Computed values

formula; theory; remark; Mo-C distance in the transition state (breaking bond) [Å]; magnitude of the transition state's imaginary frequency (rigid slab) [cm-1]; net Bader charge on the adsorbate in the transition state [e]; zero-point correction to the forward barrier [eV]
reaction MoH(cyclo[CCHCHCHCH])(CO)3* → MoH(CO)3* + cyclo[CCHCHCHCH]* on Mo(110); rev-vdW-DF2; the barrier may be far too high, as the path may not begin at the reactant's lowest pose; 2.93; 63; -2.87; -0.02